Simulation summary

Hf3ZrO8 (space group P1) was studied in r2SCAN meta-GGA, where its high-frequency relative permittivity equals 4.79, its lowest optical phonon frequency equals 123 cm-1 and its highest optical phonon frequency for q → 0 including the nonanalytic term equals 790 cm-1.
Within r2SCAN meta-GGA, Cs4Mg3Br4Cl6 (space group No. 64) is found to have a high-frequency relative permittivity of 2.66, a frequency of the lowest Γ-point optical mode of 24 cm-1 and a highest optical phonon frequency for q → 0 including the nonanalytic term of 342 cm-1.